First-principles data

Formula, Case, Method, Ps = ΔP/2 along the c axis [μC/cm2]
wurtzite-structure Al0.75Sc0.25N with 8.33% of its cation sites occupied by Y, "(0001)-oriented film at 0% epitaxial strain, biaxial, one Al32Sc12Y4N48 special quasirandom structure, uniform switching through the hexagonal layered (h-BN-type) phase", LDA, 107.7